Mg4Zr4Pd7Pt intermetallic (Cm) by GGA-PBEsol -> cell volume per atom 17.5 Å³ per atom
HfV8Mo2W intermetallic (P3m1), at a pressure of 2.5 GPa by GGA-PBEsol -> cell volume per atom 14.1 Å³ per atom
AsCl3Hg3 (Pm) by PET-OMAD-S (machine-learned potential) -> cell volume per atom 29.9 Å³ per atom
Co3GeTe4 (I-42m), ferromagnetic configuration by r²SCAN -> cell volume per atom 26.8 Å³ per atom
Ti10PdPt intermetallic (C2/m) by HSE -> cell volume per atom 16.4 Å³ per atom
AgPtCuAl5 (P4mm), -1.5% uniaxial strain along [001] by r²SCAN -> cell volume per atom 14.9 Å³ per atom
TiCo intermetallic (Pm-3m), -2.4% strain applied along the [111] axis by WC -> cell volume per atom 12.6 Å³ per atom
AsB2Sb (R3m) by PET-OMAD-S (machine-learned potential) -> cell volume per atom 15.7 Å³ per atom